DFT results

DFT (r2SCAN) gives a Si dopant on an As site in tetragonal MgPd7As2Te2 [No. 139] (1 out of 4) a substitution energy of 0.10 eV.
hybrid DFT (HSE06) gives a Sn dopant on a Ga site (site 2 of 4) in orthorhombic InGa4AlP6 [No. 25] (1 out of 8) (remark: doubtful: it includes the strain energy of another functional's geometry) a substitution energy of 2.23 eV.
hybrid DFT (HSE06) predicts that Li substituting for Ga (site 1 of 3) in Sr2Ir3PtGa4 [P-4m2] (1 in 16) has a substitution energy of 1.19 eV.
PET-MAD-S 1.6 (machine-learned potential) gives a Si dopant on a Ge site (next to 6 Pd and 3 Sc) in trigonal ScPdGe [No. 157] (1 out of 9) a substitution energy of -0.25 eV.
DFT (r2SCAN) predicts that a Sb dopant on a Sn site (next to 3 Ge and 1 Si) in monoclinic Sn2Ge7Si7 [No. 6] (1 out of 4) has a substitution energy of 0.50 eV.
WC predicts that a Se dopant on a Ge site (6-fold site) in post-titanite CaGe2O5 (1 out of 8) (remark: doubtful: it includes the strain energy of another functional's geometry) has a substitution energy of 3.98 eV.
AM05 predicts that Ge substituting for C in Si11C [P3m1] (1 in 4) (remark: doubtful: it includes the strain energy of another functional's geometry) has a substitution energy of -2.80 eV.
hybrid DFT (HSE06) predicts that a La dopant on a Nb site in delta′-niobium nitride (1 out of 18) has a substitution energy of 2.83 eV.